Simulation summary

Task: estimate the PBEsol result for Ni2PdSn [P4/mmm].
Answer: average DOS within approximately ±0.2 eV of the Fermi level 0.595 states/eV per atom, average Fermi velocity 1.691 10⁵ m/s, Voigt–Reuss–Hill shear modulus 78.83 GPa, Young's modulus (Voigt–Reuss–Hill average) 207.0 GPa, elastic constant C11 268.8 GPa and elastic constant C12 146.3 GPa